Computed values

| crystal | symmetry | system | method | remark | result |
|---|---|---|---|---|---|
| tetragonal BiSbO4 | P-4m2, No. 115 | - | PBE | - | density of states within about 0.2 eV of the Fermi level 0.262 states/eV per atom |
| TaWSe4 | - | two-dimensional structure, uniaxially strained in-plane by +0.5%, normal to a shortest lattice vector | PBEsol | - | density of states within about 0.2 eV of the Fermi level 0.537 states/eV per atom |
| monoclinic GaAlSe3 | Cm, No. 8 | - | PBEsol | - | hole mass (harmonic mean over directions) 0.741 m_e |
| tetragonal Ba3Ru2O7 | I4/mmm, No. 139 | - | PBEsol | doubtful | largest spin moment on one atom 1.197 μB |
| MoTe2 | - | two-dimensional structure, +6% uniaxial strain along the shortest lattice vector | LDA | - | energy relative to the unstrained cell 19.39 meV/atom; uniaxial stress, positive in tension 3.371 N/m |
| orthorhombic CrTiCN | Pmmm, No. 47 | biaxial ε_∥ = +1.2%, (001) plane | PBE | - | lattice constant a 3.012 Å; lattice constant b 3.069 Å; lattice constant c 4.157 Å; density 5.441 g/cm³; mean distance to the nearest neighbour 2.079 Å; shortest distance from C to its first shell of neighbours 2.079 Å |
| orthorhombic LuAgSe2 | P2_12_12_1, No. 19 | +1.2% strain applied along the [100] axis | PBEsol | - | energy relative to the unstrained cell 0.467 meV/atom; uniaxial stress, positive in tension 0.586 GPa |
| orthorhombic SrO2 | Cmmm, No. 65 | at 4 GPa | rev-vdW-DF2 | - | enthalpy relative to the I4/mmm structure 121.1 meV/atom |
| In4Se3S | P3m1 | +2.4% biaxial strain in the (0001) plane | PBE0@PBE | doubtful: the gap is so narrow that the bands may be crossed or inverted | calculated band gap 0.07 eV |
| tetragonal TiNi | P4/nmm, No. 129 | - | LDA | - | density of states at the Fermi level 1.135 states/eV per atom; mean Fermi velocity 2.084 10⁵ m/s |
| rhombohedral TiTaB2 | R-3m, No. 166 | - | r2SCAN | - | density of states within about 0.2 eV of the Fermi level 0.336 states/eV per atom; mean Fermi velocity 7.273 10⁵ m/s |
| trigonal MgZnSSe | P3m1, No. 156 | - | PBEsol | - | volume 22.5 Å³ per atom |
| rhombohedral TiAlO3 | R3c, No. 161 | - | SevenNet-l3i5 (machine-learned potential) | without LO-TO splitting | top optical phonon 643 cm⁻¹ |
| Ba2Zr2N3F3 | P4mm | -1.5% biaxial strain in the (001) plane | revTPSS | doubtful: the k-mesh, or the interpolation on it, may be too coarse | density of states within about 0.2 eV of the Fermi level 0.129 states/eV per atom |
| trigonal Al4Te2SeS | P3m1, No. 156 | at 4 GPa | PBE+D3(BJ) | - | lattice constant a 3.770 Å; lattice constant c 15.63 Å; density 4.092 g/cm³; mean distance to the nearest neighbour 2.475 Å; shortest distance from Te to its first shell of neighbours 2.585 Å; longest distance from Te to its first shell of neighbours 2.586 Å |
| Fe2PtNi | Pmmm | +0.8% biaxial strain in the (010) plane | LAK | - | net moment 1.78 μB per atom |